DFT results

Within HSE, one N atom replacing one O atom in a-Ga2O3 (Ga–O bond distances of 1.82, 1.84 and 1.89 Å at this oxygen site before the defect is introduced) (remark: a learned potential made the glass; not checked against measurements, and a related check on crystals missed; the RPA puts such levels lower in energy; one site in one model) is found to have a (+1/-1) transition level below the conduction band of 1.21 eV.

Within HSE06 (relaxed in HSE06), one F atom replacing one O atom in amorphous In-Zn oxide (In:Zn atomic ratio 1:2) (at an O site with original In–O bond lengths of 2.11, 2.13, 2.26 and 2.32 Å) (remark: a learned potential made the glass; not checked against measurements; one site in one model; the ion has left its site, so it's more like an interstitial near a neutral vacancy; includes a lasting rearrangement of the glass) is found to have a (+1/-1) transition level below the conduction band of -0.69 eV.

Within HSE06 (relaxed in HSE06), oxygen interstitial defect in amorphous In-Ga-Zn oxide of metal composition In:Ga:Zn = 1:3:2 (peroxide-type site, coordination in charge state 0: O_a (Ga 1.87 Å, Zn 2.03 Å), O_b (Zn 2.13 Å, In 2.20 Å)) (remark: a learned potential made the glass; not checked against measurements, and a related check on crystals missed; one site in one model) is found to have a (-1/-2) double acceptor level below the conduction band of 1.50 eV and a (-1/-2) double acceptor level above the valence band of 1.36 eV.

Within HSE06 (relaxed in HSE06), one N atom replacing one O atom in amorphous Ga-Zn oxide (Ga:Zn atomic ratio 1:2) (O site originally coordinated by Ga (1.92 Å) and three Zn (1.96, 1.99 and 2.09 Å)) (remark: a learned potential made the glass; not checked against measurements, and a related check on crystals missed; the RPA puts such levels lower in energy; one site in one model) is found to have a (+1/-1) transition level below the conduction band of 1.41 eV.